Calculated properties

compound, symmetry, method, surface tellurium vacancy formation energy [eV]
GeAs4Te7, P-3m1, r²SCAN+D4, 1.12